Simulation summary

compound; space group; method; result
Fr2RbScI6; Fm-3m; r2SCAN+rVV10; E_f -1.60 eV atom⁻¹
Cs2AlP3O10; P21/c; DFT-r2SCAN; energy spacing of the two uppermost valence bands 0.00 eV
C26H38N6S2; #2; r2SCAN+rVV10; "average C Bader charge 0.18 e; average H Bader charge 0.08 e; average N Bader charge -1.23 e; average S Bader charge -0.17 e"
MgHfPt2; P4/mmm; DFT-r2SCAN; "Drude plasma frequency 6.67 eV; RMS Fermi velocity 8.10 ×10⁵ m/s; ρλ 9.18 ×10⁻¹⁶ Ω m²; minimum unscreened plasma frequency 6.45 eV; maximum plasma energy ħω_p 7.09 eV; ρλ product along the best axis 7.74 ×10⁻¹⁶ Ω m²"
C12H12I2N2Zn; C2/c; r2SCAN+rVV10 shifted to the HSE06 gap; "refractive index at 589 nm in a direction 16° from the a axis 1.75; real part of the refractive index for E ∥ b at 589 nm 1.98; refractive index (589 nm, 31° from c) 2.08"
Sc6AgAu5; #65; DFT-r2SCAN; "3d-projected local density of states at the Fermi level per eV per scandium atom 0.79; 4d-projected local density of states at the Fermi level per eV per silver atom 0.075; 5d-projected local density of states at the Fermi level per eV per gold atom 0.086"
CaScHfPt2; #119; DFT-r2SCAN; (ρλ)_max (worst transport axis) 17.9 ×10⁻¹⁶ Ω m²
CaAuAl3; #107; DFT-r2SCAN; "unscreened intraband plasma energy 5.58 eV; lowest volume plasmon energy E_p 12.55 eV; localised surface plasmon Q factor (−ε_1/ε_2) for 633 nm light 0.03; solar absorptivity of the opaque material 39 %; light transmittance τ_v of a 10 nm layer 20 %; energy width ΔE of the hyperbolic window 0.00 eV"
Y3Pt5; #65; DFT-r2SCAN; "energy width ΔE of the hyperbolic window 0.00 eV; interband ε_2 averaged over 800–2500 nm 38"
GdOF; #129; DFT-r2SCAN; "m_h (∥ ab) 1.6 m0; c-axis hole mass m_h,c 34 m0"
ScPd2Ge3; I4/mmm; DFT-r2SCAN; E_f -0.50 eV atom⁻¹
InAs3; #166; DFT-r2SCAN; "5s-projected electron count per In site in the occupied bands 1.2; In 5s-band center vs. E_F (occupied states) -5.20 eV; 5p-projected electron count per In site in the occupied bands 1.6; 4s-projected electron count per As site in the occupied bands 1.7; As 4s-band center vs. E_F (occupied states) -10.45 eV; 4p-projected electron count per As site in the occupied bands 3.3"
Sr4Ru3O10; #64; DFT-r2SCAN; calculated E_CBM − E_VBM in the gapped spin channel 0.92 eV
Y5Si2Sb; #140; DFT-r2SCAN; "(ρλ)_max (worst transport axis) 35.8 ×10⁻¹⁶ Ω m²; degree of transport spin polarisation 32 %"
CoNbS2; #14; DFT-r2SCAN; E_f -0.85 eV atom⁻¹
LaPdCuSi2; I-4m2; DFT-r2SCAN; "La-site V_zz 1.40 ×10²¹ V/m²; EFG asymmetry parameter η at the La site 0.00; magnitude of C_Q(La) 6.96 MHz; highest ν_NQR(La) 1.49 MHz; Pd-site V_zz -0.65 ×10²¹ V/m²; EFG asymmetry parameter η at the Pd site 0.00"